Calculated properties

According to DD-RSH-CAM, Au at an interstitial site in GeAsSe (space group Pnna) has a nearest-neighbour distance d_NN of Au (neighbour: As), charge +1 of 2.49 Å and a nearest-neighbour distance d_NN of Au (neighbour: Se), charge -1 of 2.42 Å.